An O atom (bonded to 1 In, 1 Ga and 1 Zn at 1.81 to 2.06 Å) in amorphous InGaZnO4 of low density (4.75 g/cm³) (defect-free, quenched sample 6) was studied in LAK on r2SCAN geometries (remark: such values missed their lab check; a learned potential made the glass), where its ¹⁷O C_Q equals 5.83 MHz.